{"formula": "YGa₃", "sg": "Pm3̄m, #221", "case": "ε_biax = -3% in the (001) plane, all other strains zero", "xc": "r²SCAN", "N(E) within ~0.2 eV of E_F [states/eV per atom]": 0.388, "elastic strain energy [meV/atom]": 23.49, "average in-plane stress (tensile positive) [GPa]": -6.742}
{"formula": "Cd₃Hg₄Se₂Te₅", "sg": "R3m, #160", "xc": "GGA-PBEsol", "formation enthalpy [eV atom⁻¹]": -0.28}
{"formula": "TiMn2S6", "sg": "C2/m", "xc": "HSE", "net spin moment [μB/atom]": 0.67}
{"formula": "Tl2SnF2Cl4", "sg": "C2/m", "case": "+2% biaxial strain in the (001) plane, other dimensions held", "xc": "HSE", "calculated minimum direct band gap [eV]": 4.635}
{"formula": "ZnCu7", "sg": "Fm-3m", "xc": "BEEF-vdW", "bulk elastic modulus [GPa]": 116}
{"formula": "AlAuB₄", "sg": "P6/mmm, #191", "case": "12 GPa", "xc": "MN12-L", "N(E) within ~0.2 eV of E_F [states/eV per atom]": 0.118}
{"formula": "C₁₀H₆Tl₂F₄N₄", "sg": "C2/m, #12", "case": "2 GPa", "xc": "r2SCAN+D3(BJ)", "maximum distance from N to its first-shell neighbors [Å]": 1.357, "change in cell volume [%]": -10.17}
{"formula": "NbW2Pt2Al4", "sg": "C222", "xc": "MS2", "remark": "doubtful: the average over energy may be far from the value at the Fermi level itself, and can even change the other way", "N(E) within ~0.2 eV of E_F [states/eV per atom]": 0.689}